DFT results

According to hybrid DFT (HSE06), O_i–Ti_Zr in monoclinic ZrO2 (charge -1, spin 1/2, about C1 symmetry, nucleus: O with 3 Zr at 2.05 to 2.18 Å, 2.53 Å from the atom with the most spin) (remark: this charge is never the stable one) has a principal ¹⁷O hyperfine value (smallest in size) of -1.79 MHz, a principal ¹⁷O hyperfine value (middle in size) of -1.88 MHz, a principal ¹⁷O hyperfine value (largest in size) of -19.2 MHz and a core-polarization part of the isotropic ¹⁷O hyperfine coupling of 4.65 MHz.
According to hybrid DFT (HSE06), a Sc_Hf center in monoclinic HfO2 (space group P21/c) (charge +1, spin 1, about C1 symmetry, nucleus: O with 2 Hf at 2.04 to 2.07 Å and 1 Sc at 2.16 Å, 2.56 Å from the atom with the most spin) (remark: a lower, rearranged state exists) has a principal ¹⁷O hyperfine value (smallest in size) of 0.03 MHz, a principal ¹⁷O hyperfine value (middle in size) of 0.48 MHz, a principal ¹⁷O hyperfine value (largest in size) of -22.0 MHz and a core-polarization part of the isotropic ¹⁷O hyperfine coupling of 6.34 MHz.